r2SCAN+rVV10 predicts that Bi₂S₂Se in No. 71 has a zz component of the S electric-field-gradient tensor in its principal axis system of 4.56 ×10²¹ V/m², a sulfur electric field gradient (EFG) asymmetry parameter of 0.32, a size of the S NMR quadrupolar coupling C_Q of 7.64 MHz and a frequency of the uppermost S NQR line of 3.89 MHz.